Q: What does r2SCAN give for GaIn3BSb5 (R3m) (-2% uniaxial strain along [0001])?
A: The unit-cell edge length a is 4.428 Å, the c is 53.44 Å, the theoretical density is 5.675 g/cm3, the mean nearest-neighbour distance is 2.621 Å, the distance from indium to the closest atom in its first coordination shell is 2.759 Å and the maximum distance from In to its first-shell neighbors is 2.796 Å.

Q: What does r2SCAN give for IrNaS2 (P-3m1)?
A: The effective mass of electrons is 0.41 m₀.

Q: What does MS-PBEl give for Al4IrNiLu2 (Amm2)?
A: The density of states within about 0.2 eV of the Fermi energy is 0.514 states/eV per atom.

Task: estimate the LDA result for MoTaO5 (P4/nmm).
Answer: density of states within about 0.4 eV of the Fermi energy 0.354 states/eV per atom

Task: estimate the PBEsol result for HgLi2SiS3Se (Cm) (Cm order with 67% unlike pairs).
Answer: volume 21.0 Å³ per atom

Task: estimate the HSE06 result for Al3Ni4MgCa2 (P-4m2) (remark: doubtful: the run may have ended in a false, metastable or unconverged electronic or spin state).
Answer: density of states within about 0.2 eV of the Fermi energy 0.379 states/eV per atom

Task: estimate the r²SCAN+D3(BJ) result for C4H12CuN2O4 (P21/c) (at 1 GPa).
Answer: net spin moment 0.04 μB/atom

Q: What does PBEsol give for half-Heusler ErNiSb (F-43m) (+2% biaxial strain in the (110) plane)?
A: The net spin moment is 0.95 μB/atom.